First-principles data

We ran r2SCAN+rVV10 with HSE06 band edges on interstitial sulfur (S_{i}) in orthorhombic YGaS3 [Ama2, orthorhombic] (in the growth environment that most promotes this defect) (remark: further charges may be stable) and found that its ΔH_f (E_F = E_VBM + E_g/2) is 0.39 eV.